Calculated properties

Calculations on a (100)-oriented surface of WTa (#65) (8.1 Å thick film) with PBEsol yield a density of states within about 0.2 eV of the Fermi level of 1.048 states/eV per atom. Calculations on a substitutional palladium impurity at the gold site (PdAu) in InAu2Lu (#225) (substitution level 1/16) with PBE yield a density of states within about 0.4 eV of the Fermi level of 0.390 states/eV per atom. Calculations on a neutral Te vacancy in PbSnSe2Te (R3m) (35-atom cell, from the pure elements) with PET-MAD-S 1.6 (machine-learned potential) (remark: doubtful: it includes the strain energy of another functional's geometry) yield a formation energy of 0.66 eV. Calculations on a neutral Sb-on-Bi antisite in GeBi2Sb2Te7 (P-3m1) (36-atom cell) with LDA yield a computed widest gap near the Fermi level of 0.231 eV and a computed gap between filled and empty levels of 0.231 eV. With PBEsol+D3(BJ), we obtain for a (100)-oriented surface of rutile germania (6.6 Å thick film) an ionization energy of 8.31 eV. Calculations on TiHfBiLiO6 (#146) with PBE (remark: doubtful: it includes the strain energy of another functional's geometry) yield a formation energy of -2.56 eV/atom. With PBEsol, we obtain for a (11-20)-oriented surface of Zn3MgO4 (#156) (4.9 Å thick film) an electron affinity of 3.97 eV. With PBE+D3(BJ), we obtain for a neutral hafnium vacancy (VHf) in ZrHfSSe3 (#156) (24-atom supercell, elemental reference states) a formation energy of 7.16 eV. Calculations on a (111)-oriented surface of face-centered cubic cobalt (18.3 Å thick film) with LDA yield a net magnetic moment of 1.62 μB/atom. Calculations on PtSnSe4 (#12) with PBE+D3(BJ) yield a formation energy of -0.37 eV/atom. Calculations on Sn2CdZnO6 (#8) with PBE+D3 yield a mean electron effective mass of 0.16 m_e. Calculations on a (0001)-oriented surface of Al3Cu2 (#164) (5.1 Å thick film) with EAM (force field) yield a surface energy of 1.00 J/m2. Calculations on Al2PAs (#160) with PBE yield a computed smallest direct gap of 2.098 eV. Calculations on Zn2In2Se3S (P4/mmm) with LDA yield a density of states within about 0.4 eV of the Fermi level of 0.208 states/eV per atom and a highest zone-centre vibration of the computed cell of 227.8 cm⁻¹. With MACE-MPA-0 (machine-learned potential), we obtain for magnesium tin nitride (#160) a volume of 14.6 Å³/atom. In experiments on PbCO3 (Pnma), the band gap is 4.4 eV. Calculations on cerussite (PbCO3) (Pnma) with HSE06@PBE yield a computed smallest direct gap of 4.631 eV. With LDA, we obtain for an ultrathin sheet of TiHfAs2Br2 (#6) (2 layers thick) (remark: doubtful) an electron affinity of 3.73 eV. In experiments on CaO (Fm-3m), the electron affinity is 1 eV. With PBE, we obtain for the (110) surface of rock-salt CaO (Fm-3m) (8.6 Å film) an electron affinity of 1.56 eV. Calculations on an ultrathin sheet of WSTe (#186) (3 layers thick) with PBE+D3(BJ) yield a cleavage energy of 0.87 J/m2. With rev-vdW-DF2, we obtain for a neutral tungsten vacancy (VW) in WTiSi4 (#22) (36-site supercell) a density of states within about 0.4 eV of the Fermi level of 0.342 states/eV per atom. With rev-vdW-DF2, we obtain for an ultrathin sheet of CrAsBr (#156) (2 layers thick) a net magnetic moment of 0.67 μB/atom. When ZrO2 (tetragonal, P42/nmc) is measured, the smallest direct gap is 5.87 eV (film, nanostructure, 5 nm layers in Al2O3 nanolaminate, Al2O3 absorption subtracted, optical transmission and reflection). With PBE, we obtain for zirconium dioxide (#137) a computed smallest direct gap of 4.214 eV. With SevenNet-l3i5 (machine-learned potential), we obtain for a (100)-oriented surface of NiCoHfSi2 (#119) (5.5 Å thick film) (remark: doubtful: the cell's symmetry or starting geometry may have kept it from a lower structure) a surface energy of 1.93 J/m2. With PBEsol, we obtain for a substitutional carbon impurity at the nitrogen site (CN) in MoHfN2 (#187) (substitution level 1/18) a substitution energy of 1.13 eV. Calculations on the (110) surface of TiNbCN (P4/mmm) (8.7 Å film) with PBE yield a computed band gap of 0.00 eV. Calculations on InAlO3 (R3c) with PBE yield a volume of 10.6 Å³/atom. Calculations on the (11-20) surface of Ga2AlAs3 (P3m1) (10.0 Å film) with PBEsol yield an ionization energy of 5.09 eV. With r2SCAN+rVV10, we obtain for the (001) surface of rock-salt PbTe (Fm-3m) (16.4 Å film) (remark: doubtful: it includes the strain energy of another functional's geometry) a surface energy of 0.34 J/m2. With r2SCAN, we obtain for the (001) surface of Pd2SiGe (P21) (16.1 Å film) a work function of 4.72 eV. With PBE, we obtain for NiAs-type SnIr a formation energy of -0.21 eV/atom. With PBE, we obtain for the (100) surface of Sc5InN6 (C2/m) (9.6 Å film) an ionization energy of 3.54 eV. Calculations on a (010)-oriented surface of NiCoGe2 (#26) (11.9 Å thick film) with LDA yield a work function of 4.48 eV.